Within r²SCAN, ferroelectric orthorhombic zirconium oxide is found to have a net magnetic moment μ of 0.00 μB/atom.

Within HSE06+D3, ZnGa₂SiSb₄ (space group Pmn2₁) is found to have a net magnetic moment μ of 0.00 μB/atom.

Within r²SCAN, TaPd2Pt (space group I4/mmm) is found to have a net magnetic moment μ of 0.00 μB/atom.

sulphur (space group P3₂21) was studied in optB86b-vdW, where its net magnetic moment μ equals 0.00 μB/atom.

Within r²SCAN, ordered HgSb₀.₅AsP₀.₅ (space group P2₁) is found to have a net magnetic moment μ of 0.00 μB/atom.

Within r2SCAN+rVV10, HgGeSe3 (space group P2221) is found to have a net magnetic moment μ of 0.00 μB/atom.

Within r²SCAN, CoPd₂Cu (space group P6̄m2) is found to have a net magnetic moment μ of 0.62 μB/atom.

Within r²SCAN, YAlSi (space group P63/mmc) is found to have a net magnetic moment μ of 0.00 μB/atom.

Pt2Te3 (space group P63/mmc) was studied in r2SCAN+D4, where its net magnetic moment μ equals 0.00 μB/atom.

Within vdW-DF-cx, ordered CsW₁.₅Mo₁.₅Te₁.₅Se₁.₅ (space group P6̄) is found to have a net magnetic moment μ of 0.00 μB/atom.

BiAl2Te4 (space group P4/nnc) was studied in r²SCAN, where its net magnetic moment μ equals 0.00 μB/atom.

Within r2SCANh, In14O15 (space group Cm) is found to have a net magnetic moment μ of 0.00 μB/atom.

BiGe2O6 (space group P-31m) was studied in r2SCAN+rVV10, where its net magnetic moment μ equals 0.00 μB/atom.

Within r²SCAN, VNiPt₂ (space group Pmmn) is found to have a net magnetic moment μ of 0.00 μB/atom.

2H-niobium disulphide was studied in optB86b-vdW, where its net magnetic moment μ equals 0.00 μB/atom.

Cs₅SnAs₂P (space group Pnma) was studied in r2SCAN+rVV10, where its net magnetic moment μ equals 0.00 μB/atom.

Ca₂AgSc₂Ge₂O₈(AsO₄) (space group I4₁/acd) was studied in r²SCAN, where its net magnetic moment μ equals 0.00 μB/atom.

Within r2SCANh, tristrontium tellurate (space group P2₁/c) is found to have a net magnetic moment μ of 0.00 μB/atom.

Within HSE, Bi₂ZrO₄S (space group P4/mmm) is found to have a net magnetic moment μ of 0.00 μB/atom.

Ir₂Si₃S (space group P2₁) was studied in HSEsol, where its net magnetic moment μ equals 0.00 μB/atom.

K₅Re(CN)₆ (space group C2/m) was studied in r2SCAN+rVV10, where its net magnetic moment μ equals 0.00 μB/atom.

GeSb₄As₃ (space group R3m) was studied in r²SCAN, where its net magnetic moment μ equals 0.00 μB/atom.

Zr₃Mo₃SiC₅ (space group R3m) was studied in r²SCAN, where its net magnetic moment μ equals 0.00 μB/atom.

PbBi₃ (space group P3̄m1) was studied in r2SCAN+rVV10, where its net magnetic moment μ equals 0.00 μB/atom.

Within HSEsol, YTa₂O₅N (space group Pna2₁) is found to have a net magnetic moment μ of 0.00 μB/atom.

Within r²SCAN, RbB₂PO₆ (space group Pna2₁) is found to have a net magnetic moment μ of 0.00 μB/atom.

BaBe₂P₂ (space group I4/mmm) was studied in r²SCAN, where its net magnetic moment μ equals 0.00 μB/atom.

Ba₂PdTiO₅ (space group P4/mmm) was studied in r2SCAN+rVV10, where its net magnetic moment μ equals 0.00 μB/atom.

Be₂(NH₃)B₂N₂F₄ (space group P3) was studied in r2SCAN+rVV10, where its net magnetic moment μ equals 0.00 μB/atom.

Within r²SCAN, Ba₂FeO₄ (space group I4/mmm) (remark: the magnetic order is undecided) is found to have a net magnetic moment μ of 0.56 μB/atom.

Within r²SCAN, dirubidium peroxide (space group Immm) is found to have a net magnetic moment μ of 0.00 μB/atom.

ordered SnSe₀.₅S₀.₅ (space group R3m) was studied in HSE, where its net magnetic moment μ equals 0.00 μB/atom.